orthorhombic gallium (Ga) (space group Cmcm) by r²SCAN => F_vib(50 K) 17 meV per atom, F_vib(100 K) 9 meV per atom, F_vib(200 K) -22 meV per atom, F_vib(298 K) -65 meV per atom, F_vib(600 K) -241 meV per atom, F_vib(1000 K) -534 meV per atom